Computed values

Within a fit to the RPA's screening (on r2SCAN's bands), NaSrHfNbO<sub>6</sub> (space group F-43m) is found to have a range-separation parameter of 1.38 Å⁻¹.
Within a fit to the RPA's screening (on r2SCAN's bands), InO (space group I4/mmm) is found to have a range-separation parameter of 1.23 Å⁻¹.
Within a fit to the RPA's screening (on r2SCAN's bands), Cd<sub>2</sub>B<sub>2</sub>O<sub>5</sub> (space group P-1) is found to have a range-separation parameter of 1.42 Å⁻¹.
As<sub>4</sub>Se<sub>4</sub> (space group P2<sub>1</sub>/c) was studied in a fit to the RPA's screening (on r2SCAN's bands), where its range-separation parameter equals 1.19 Å⁻¹.
GeSbTe<sub>3</sub> (space group R-3) was studied in a fit to the RPA's screening (on r2SCAN's bands), where its range-separation parameter equals 1.15 Å⁻¹.
Within a fit to the RPA's screening (on r2SCAN's bands), diopside (CaMgSi<sub>2</sub>O<sub>6</sub>) is found to have a range-separation parameter of 1.45 Å⁻¹.
AgZnGaTe<sub>3</sub> (space group Cm) was studied in a fit to the RPA's screening (on r2SCAN's bands), where its range-separation parameter equals 1.15 Å⁻¹.
Within a fit to the RPA's screening (on r2SCAN's bands), CsSrI<sub>3</sub> (space group Cmcm) is found to have a range-separation parameter of 1.14 Å⁻¹.
TlHfF<sub>5</sub> (space group P2<sub>1</sub>/c) was studied in a fit to the RPA's screening (on r2SCAN's bands), where its range-separation parameter equals 1.35 Å⁻¹.
Ta<sub>2</sub>Mo<sub>2</sub>O<sub>11</sub> (space group R-3m) was studied in a fit to the RPA's screening (on r2SCAN's bands), where its range-separation parameter equals 1.26 Å⁻¹.
Within a fit to the RPA's screening (on r2SCAN's bands), C<sub>6</sub>N<sub>4</sub> (space group P2<sub>1</sub>/c) is found to have a range-separation parameter of 1.26 Å⁻¹.
Within a fit to the RPA's screening (on r2SCAN's bands), ZnInAsSe (space group R3m) is found to have a range-separation parameter of 1.18 Å⁻¹.
Within a fit to the RPA's screening (on r2SCAN's bands), ordered Ga<sub>0.25</sub>Al<sub>0.75</sub>N (space group Pm) is found to have a range-separation parameter of 1.40 Å⁻¹.
NaAgF<sub>4</sub> (space group I4/mcm) was studied in a fit to the RPA's screening (on r2SCAN's bands), where its range-separation parameter equals 1.35 Å⁻¹.
BaSiN<sub>2</sub> (space group Cmce) was studied in a fit to the RPA's screening (on r2SCAN's bands), where its range-separation parameter equals 1.37 Å⁻¹.
Within a fit to the RPA's screening (on r2SCAN's bands), Ba<sub>6</sub>La<sub>2</sub>In<sub>4</sub>O<sub>15</sub> (space group Cc) is found to have a range-separation parameter of 1.34 Å⁻¹.
orthoenstatite-type MgGeO<sub>3</sub> was studied in a fit to the RPA's screening (on r2SCAN's bands), where its range-separation parameter equals 1.39 Å⁻¹.
ordered Cs<sub>0.5</sub>K<sub>0.5</sub>ClO<sub>4</sub> (space group R-3m) was studied in a fit to the RPA's screening (on r2SCAN's bands), where its range-separation parameter equals 1.39 Å⁻¹.
Al<sub>5</sub>Sb<sub>3</sub>Te<sub>3</sub> (space group Pmm2) was studied in a fit to the RPA's screening (on r2SCAN's bands), where its range-separation parameter equals 1.13 Å⁻¹.
AgNbO<sub>3</sub> (space group C2/m) was studied in a fit to the RPA's screening (on r2SCAN's bands), where its range-separation parameter equals 1.36 Å⁻¹.
Ag<sub>2</sub>HgGeSe<sub>2</sub>S<sub>2</sub> (space group Pc) was studied in a fit to the RPA's screening (on r2SCAN's bands), where its range-separation parameter equals 1.21 Å⁻¹.
Within a fit to the RPA's screening (on r2SCAN's bands), BiSbS<sub>3</sub> (space group Pnma) is found to have a range-separation parameter of 1.22 Å⁻¹.
Within a fit to the RPA's screening (on r2SCAN's bands), MgSb<sub>4</sub>Se<sub>7</sub> (space group C2/m) is found to have a range-separation parameter of 1.17 Å⁻¹.
Cs<sub>2</sub>GeTe<sub>3</sub>O<sub>12</sub> (space group R-3m) was studied in a fit to the RPA's screening (on r2SCAN's bands), where its range-separation parameter equals 1.38 Å⁻¹.
Sr<sub>8</sub>P<sub>5</sub>F (space group P1) was studied in a fit to the RPA's screening (on r2SCAN's bands), where its range-separation parameter equals 1.19 Å⁻¹.
Within a fit to the RPA's screening (on r2SCAN's bands), Rb<sub>2</sub>AgVS<sub>4</sub> (space group Fddd) is found to have a range-separation parameter of 1.22 Å⁻¹.
CaSn2P2 (space group P63/mmc) was studied in a fit to the RPA's screening (on r2SCAN's bands), where its range-separation parameter equals 1.15 Å⁻¹.
Within a fit to the RPA's screening (on r2SCAN's bands), trirutile-type MgTa<sub>2</sub>O<sub>6</sub> is found to have a range-separation parameter of 1.40 Å⁻¹.
YP3O9 (space group Cc) was studied in a fit to the RPA's screening (on r2SCAN's bands), where its range-separation parameter equals 1.35 Å⁻¹.
AgZn2BO4 (space group I-42m) was studied in a fit to the RPA's screening (on r2SCAN's bands), where its range-separation parameter equals 1.49 Å⁻¹.
Within a fit to the RPA's screening (on r2SCAN's bands), LiMoS2 (space group P-1) is found to have a range-separation parameter of 1.36 Å⁻¹.
Ag2BeGeS4 (space group I-4) was studied in a fit to the RPA's screening (on r2SCAN's bands), where its range-separation parameter equals 1.29 Å⁻¹.